{"formula": "cubic niobium carbide (NbC)", "sg": "Fm-3m", "case": "(111) surface, step-cut slab, t = 15.5 Å, 2D cell parameters 6.34 Å, 6.34 Å and 60°, on one side, C at 2.29 Å inward of the atom nearest the vacuum", "xc": "r2SCAN", "Bader charge [e]": -1.60, "shortest C-Nb distance [Å]": 2.066}
{"formula": "initially clean, siloxane-terminated α-quartz SiO2(0001) surface after adsorption of 4.9 HCl molecules per nm²", "case": "surface area of 1.44 nm² per cell", "xc": "r²SCAN+rVV10", "remark": "a rebuilt layer, which a real surface needn't reach", "highest occupied level of the slab's upper half (relative to vacuum) [eV]": -8.12, "lowest unoccupied level of the slab's upper half (relative to vacuum) [eV]": -1.58}
{"formula": "pristine Ru(0001)", "case": "reaction C3H7O* → C3H6O + H* at a full inhibitor layer of isopropanol (bound by iPrOH → C3H7O* + ½ H2; 3.8 per nm²), A = 1.57 nm² per cell", "xc": "r²SCAN+rVV10", "Bader charge of the reacting C atom at the transition state [e]": 0.89, "Bader charge of the reacting O atom at the transition state [e]": -1.20, "Bader charge of the reacting H atom at the transition state [e]": -0.23}
{"formula": "Ti-site Mn dopant–oxygen vacancy complex at the 180° (100) domain wall in tetragonal PbTiO3", "case": "with a and b clamped to SrTiO3, charge 0, defect at (0.5, 0.5, 0.5) and (0.5, 0.5, 0) of the non-polar parent's cell, one defect per 65 Å² of wall", "xc": "r²SCAN+rVV10", "shortest bond of Mn (at its best place at the wall) [Å]": 2.03, "Bader charge of Mn (at its best place at the wall) [e]": 1.52, "magnetic moment of Mn (at its best place at the wall) [μB]": 4.32, "shortest bond of Mn (in its preferred domain) [Å]": 2.03, "Bader charge of Mn (in its preferred domain) [e]": 1.50, "magnetic moment of Mn (in its preferred domain) [μB]": 4.36}
{"formula": "gas-phase formation of MoO(CH3O)Cl3 and HCl from MoOCl4 and CH3OH by protonolysis", "xc": "ωB97X-D3(BJ)", "Mo-O distance (new bond in the first product) [Å]": 1.82, "Mo-O Mayer bond order (new bond in the first product)": 1.12, "Hirshfeld charge on the Mo in the first product [e]": 0.86, "H-Cl distance (new bond in the second product) [Å]": 1.28, "H-Cl Mayer bond order (new bond in the second product)": 0.99}
{"formula": "Au on Mo's site in free-standing monolayer 2H-MoS2", "xc": "rev-vdW-DF2", "remark": "such values missed their lab check", "transition level above valence band (+2/+1) [eV]": -0.53, "transition level below conduction band (+2/+1) [eV]": 2.25, "transition level relative to the vacuum level (+2/+1) [eV]": -6.69, "transition level above valence band (+1/0) [eV]": 0.29, "transition level below conduction band (+1/0) [eV]": 1.44, "transition level relative to the vacuum level (+1/0) [eV]": -5.87}
{"formula": "wurtzite GaN with B on 16.7% of the cation sites", "case": "(0001) film at -1% biaxial strain, one quasi-random Ga40B8N48 cell, single domain", "xc": "r²SCAN+rVV10", "remark": "this method missed its lab check; functionals disagree widely", "piezoelectric constant d33,f of a clamped film (along its normal) [pm/V]": -0.10}
{"formula": "bare Mo(110)", "case": "reaction SiH3(NiPr2) → SiH2(NiPr2)* + H* (SiH3(NiPr2) = (diisopropylamino)silane) at a full inhibitor layer of aniline (bound by aniline → C6H6N* + ½ H2; 2.6 per nm²), 1.54 nm² cell, gas at 10 Pa", "xc": "transition-state theory on rev-vdW-DF2//r²SCAN+rVV10", "remark": "not checked against measurements; a product has no bond to the surface, and might desorb; other bonds change too; with estimated vibrations", "log10 of the reverse rate constant in s⁻¹ (250 °C)": -5.7}
{"formula": "surface reaction Rh(C2H5)(CO)2(ads) + H(ads) → Rh(CO)2(ads) + C2H6(ads) on Rh(111)", "xc": "r²SCAN+rVV10//rev-vdW-DF2", "remark": "this method puts whole depositions too far uphill; the slab's lower magnetic state isn't used", "reaction energy (each species adsorbed separately) [eV]": 0.23}
{"formula": "amorphous In-Zn oxide (In:Zn = 2:1)", "case": "O atom (bonded to 3 In and 1 Zn at 1.96 to 2.41 Å), defect-free, quenched sample 1", "xc": "r2SCAN", "remark": "such values missed their lab check; a learned potential made the glass", "quadrupole coupling C_Q of ¹⁷O [MHz]": 3.32, "field-gradient asymmetry η": 0.64}
{"formula": "non-crystalline Al2O3 with 7.2 surface OH groups per square nanometer", "case": "dicarbonyl(methylcyclopentadienyl)(nitrosyl)molybdenum adsorbed on a full inhibitor layer of acetylacetone (enol) (bound by Hacac + OH* → C5H7O2* + H2O; 3.6 per nm²), less one molecule per cell,, A = 1.11 nm² per cell", "xc": "optB88-vdW//r²SCAN+rVV10", "remark": "not checked against measurements; one patch of a glass that a learned potential made; the slab has a lower form", "molecular adsorption energy (negative if bound) [eV]": -0.86}
{"formula": "a free-standing (010) film of 6 cation layers cut from monoclinic (P21/c) HfO2", "case": "with 1 HF taken up on each face per 26 Å² cell", "xc": "one-shot HSE06 on r²SCAN+rVV10 orbitals and geometries", "remark": "not checked against measurements; sensitive to the arrangement of H", "change in ionisation energy from the bare film (from the bulk band edge, mean of both faces) [eV]": -0.39}
{"formula": "diamond cubic Si", "case": "ruthenium at an interstitial site, charge 0, spin 1, about Td symmetry, nucleus: Si with 4 Si at 2.35 to 2.36 Å, 5.93 Å from the atom with the most spin, mean of 12 alike", "xc": "PBEsol on HSE06 geometries", "net spin on the atom (in its Voronoi cell) [electrons]": 0.008}
{"formula": "isolated Kr⁰–I⁰ atom pair", "case": "head-on impact, CM-frame energies, lowest electronic state obtained", "xc": "scalar-relativistic CCSD(T)", "remark": "not checked against measurements", "distance of closest approach (at 1000 eV) [Å]": 0.694, "distance of closest approach (at 3000 eV) [Å]": 0.4859}
{"formula": "monoclinic HfO2(001)/amorphous SiO2 stack", "case": "O atom (bonded to 4 Hf at 2.13 to 2.26 Å; 3.3 Å from the defect's centre; 5.1 Å into the monoclinic HfO2 from the interface) at interstitial H (charge +1; 4.8 Å into the monoclinic HfO2 from the interface) in a stack", "xc": "HSE06 ΔSCF", "remark": "atoms' shifts narrowly missed their lab check; one small model of the interface", "core-level O 1s binding-energy shift (relative to the same atom without the defect) [eV]": 0.19}
{"formula": "O vacancy holding two H in amorphous In-Ga-Zn oxide (In:Ga:Zn = 3:1:2)", "case": "site mean, EF set to the CBM, μ values = ½E(O2) and ½E(H2)", "xc": "r2SCAN", "remark": "a learned potential made the glass; not checked against measurements", "formation energy (charge +2) [eV]": 1.98, "formation energy (charge 0) [eV]": 3.99}
{"formula": "2H-MoSe2 (P63/mmc) doped on the Mo site to Ta/(Ta + Mo) = 12.5% (2.0×10²¹ cm⁻³)", "case": "non-SOC calculation, bulk layered phase, ordered array of charge-neutral dopants, undoped lattice constants from r2SCAN+rVV10", "xc": "r²SCAN on r²SCAN+rVV10 geometries", "remark": "not checked against measurements", "energy of the conduction valley at 0.25 of the way from K to H relative to the band edge (undoped host) [eV]": 0.179, "change on doping in the energy of the conduction valley at 0.25 of the way from K to H relative to the band edge [eV]": 0.023, "depth of the valence valley at K below the valence band edge (undoped host) [eV]": 0.323, "change on doping in the depth of the valence valley at K below the valence band edge [eV]": 0.042}
{"formula": "dissociation of adsorbed OC(O)C(O)O into adsorbed OC(O)CO and O on Cu(111)", "xc": "harmonic transition-state theory on optB88-vdW//rev-vdW-DF2", "remark": "the same calculation in rev-vdW-DF2 missed its lab check on barriers", "log10 of the forward rate constant in s⁻¹ (200 °C)": 0.1, "log10 of the forward rate constant in s⁻¹ (300 °C)": 2.3, "log10 of the forward rate constant in s⁻¹ (400 °C)": 3.9, "log10 of the backward rate constant in s⁻¹ (300 °C, per site at unit coverages)": 9.8}
{"formula": "solution reaction H2O2 + Sn(OH)3(OIn(OH)2(H2O)) → Sn(OH)3(OOH) + In(OH)3(H2O) (solvent: water)", "case": "un-ionized molecules at 1 M in pure water, without explicit solvation", "xc": "PBE0-D3(BJ)/SMD//B3LYP-D4", "remark": "checked against only a few measurements", "Gibbs energy of reaction at 25 °C [kJ/mol]": 21.5}
{"formula": "breaking of the Ge-O bond in a cluster model of GeO2, GeF3-OGe(OH)3, on reaction with HF in the aqueous phase", "case": "associative pathway, 3 additional explicit waters, etchant concentration 1 mol/L", "xc": "LC-ωPBE-D3(BJ)/SMD//B3LYP-D4", "remark": "this method missed its lab check", "Gibbs energy barrier at 25 °C (largest rise from the reactants or any minimum reached first) [kJ/mol]": 31.2, "log10 of the Eyring rate per bond in s⁻¹ (25 °C, 1 mol/L of etchant)": 7.3}
{"formula": "uncharged 180° domain wall in an NbOI2-type monolayer of NbOI2", "case": "started within a pair of chains, two walls per 2 cells", "xc": "PBEsol", "remark": "not checked against measurements; the wall may be at a saddle, and functionals differ widely", "wall energy (negative if stripes are preferred) [meV/Å]": 0.05, "peak polar displacement between the walls as a share of the uniform layer's": 0.87}
{"formula": "clean TiN(100)", "case": "reaction Hf(NEtMe)4 → C12H31HfN4* + H* (by C-H scission, with the H going to the surface's N; Hf(NEtMe)4 = tetrakis(ethylmethylamido)hafnium), A = 1.16 nm² per cell", "xc": "r²SCAN+rVV10", "length of the new H-N bond in the product [Å]": 1.04}
{"formula": "TiO2:Al (rutile, 2 Al_Ti + 1 V_O in 8 f.u.)", "case": "lowest-energy arrangement considered, +2% biaxial epitaxial strain, (101) film, SG P1, axes as in ideal rutile", "xc": "LDA", "remark": "not checked against measurements; undoped rutile TiO2 comes out much too soft; includes local shifts around the defects", "mean polar displacement of Ti along a [Å]": 0.046, "mean polar displacement of Ti along b [Å]": 0.045, "mean polar displacement of Ti along c [Å]": 0.042, "ionic polarization from formal charges [μC/cm²]": 14.2}
{"formula": "tetragonal Hf0.5Zr0.5O2:Sc,Ta (P42/nmc, 12.5% Sc and 12.5% Ta relative to all cations)", "case": "unstressed, disorder represented by a single Hf12Zr12Sc4Ta4O64 quasirandom cell", "xc": "r²SCAN+rVV10", "effective coordination number of Sc": 6.2, "mean bond length of Sc [Å]": 2.148, "effective coordination number of Hf": 6.6, "mean bond length of Hf [Å]": 2.133, "effective coordination number of Zr": 6.5, "mean bond length of Zr [Å]": 2.140}